First-principles data

Calculations on Hg2 Mn1 O6 Re1 (Fm-3m, cubic) with SevenNet-0 (machine-learned potential) (remark: not the ground state; doubtful: the cell and its end members may not have kept one structure) yield an energy of mixing from HgReO3 and HgMnO3 in the Pm-3m structure of -192.6 meV/atom.